Calculated properties

Within DFT-LDA, a neutral Au-site vacancy (V_Au) (next to 1 Au, 1 Cu and 6 Sn) in CoAu2CuSn4 (space group P3m1) (pure-element reservoirs, 32-atom supercell) (remark: doubtful: it includes the strain energy of another functional's geometry) is found to have a ΔEf of 1.06 eV. A neutral Sb-on-Al antisite defect (Sb_Al) (site 2 of 4) in InGaAl4Sb6 (space group P1) (pure-element reservoirs, 24-atom supercell) was studied in mBEEF (remark: doubtful: it includes the strain energy of another functional's geometry), where its ΔEf equals 1.89 eV. Within PET-OMat-S (machine-learned potential), a neutral La-on-Co antisite defect (La_Co) in LaCoGa6 (space group P4/mmm) (pure-element reservoirs, 32-atom supercell) is found to have a ΔEf of 3.14 eV. A neutral Ge vacancy (next to 2 Si and 2 Sn) in Sn5Ge3Si4 (space group P1) (24-atom cell, from the pure elements) was studied in HSE06 hybrid DFT (remark: doubtful: it includes the strain energy of another functional's geometry), where its ΔEf equals 1.60 eV. Neutral interstitial Ca (Ca_i) in BaCaZnS3 (space group Cmcm) (pure-element reservoirs, 36-atom supercell) was studied in HSE06 hybrid DFT (remark: doubtful: it includes the strain energy of another functional's geometry), where its ΔEf equals 2.20 eV. A neutral Co vacancy in Ti2Co (space group I4/mcm) (24-atom cell, Co-rich) was studied in DFT-LDA (remark: doubtful: it includes the strain energy of another functional's geometry), where its ΔEf equals 2.58 eV. A neutral C-site vacancy (V_C) in Ti2NbCN2 (space group I4/mmm) (pure-element reservoirs, 30-atom supercell) was studied in OFR2 (remark: doubtful: it includes the strain energy of another functional's geometry), where its ΔEf equals 0.75 eV. A neutral Zr-site vacancy (V_Zr) in La3ZrO (space group Pm-3m) (pure-element reservoirs, 40-atom supercell) was studied in HSE06 hybrid DFT (remark: doubtful: it includes the strain energy of another functional's geometry), where its ΔEf equals 0.28 eV. Within DFT (PBEsol), a neutral Cd vacancy in CsLaCdTe3 (space group Cmcm) (36-atom cell, from the pure elements) is found to have a ΔEf of 2.13 eV. A neutral Ni-on-Bi antisite defect (Ni_Bi) in NiPtBi2O8 (space group P2/m) (pure-element reservoirs, 24-atom supercell) was studied in HSE06 hybrid DFT (remark: doubtful: it includes the strain energy of another functional's geometry), where its ΔEf equals 2.86 eV. Within vdW-DF-cx, a neutral Ti vacancy in TiSi (space group Cmmm) (32-atom cell, Ti-rich) (remark: doubtful: it includes the strain energy of another functional's geometry) is found to have a ΔEf of 1.64 eV. Neutral interstitial Al (Al_i) in In3Al3PAs5 (space group R3) (pure-element reservoirs, 24-atom supercell) was studied in DFT-LDA (remark: doubtful: it includes the strain energy of another functional's geometry), where its ΔEf equals 1.97 eV. A neutral Ru-on-Ni antisite defect (Ru_Ni) (next to 11 Ni and 1 Ru) in RuNi8 (space group I4/mmm) (Ni-rich case, periodic cell with 27 atoms) was studied in DFT-LDA (remark: doubtful: it includes the strain energy of another functional's geometry), where its ΔEf equals -0.69 eV. A neutral P vacancy in Sc8P3Te3S (space group R-3m) (30-atom cell, from the pure elements) was studied in r2SCAN meta-GGA, where its ΔEf equals 4.37 eV. Within SOGGA, a neutral Hf-site vacancy (V_Hf) (14-fold site) in Hf3Co (space group Cmcm) (Co-rich case, periodic cell with 24 atoms) (remark: doubtful: it includes the strain energy of another functional's geometry) is found to have a ΔEf of 2.98 eV. Within optPBE-vdW, a neutral La-site vacancy (V_La) (next to 5 Ge and 2 Pd) in La3PdGe3 (space group Imm2) (pure-element reservoirs, 35-atom supercell) (remark: doubtful: it includes the strain energy of another functional's geometry) is found to have a ΔEf of 2.96 eV.